Q: What does r²SCAN give for Al at the Si site near the SiO2-on-Al0.25Ga0.75N polar-face interfaces (interface 2, Al0.25Ga0.75N (000-1) (N face)/amorphous SiO2, d = 1.9 Å into the SiO2, site bonded to 1 N + 3 O atoms) (remark: one site in one model; includes a wider rearrangement of the stack; involves a charge at which the stack's own anions bond to each other; the same calculation in HSE06 missed its lab check)?
A: The thermodynamic charge-state transition energy (+1/0) from the valence band top of Al0.25Ga0.75N is 0.26 eV.

Q: What does r²SCAN give for H_i near the Al2O3/Al0.25Ga0.75N(0001) interface (4.6 Å into amorphous Al2O3 from interface 2, N face (000-1) of Al0.25Ga0.75N against Al2O3, bonded to 1 O at charge +1 and to 2 Al at charge -1) (remark: one site in one model; a metastable level in HSE06; the same calculation in HSE06 missed its lab check)?
A: The thermodynamic charge-state transition energy (0/-1) from the valence band top of Al0.25Ga0.75N is 0.92 eV.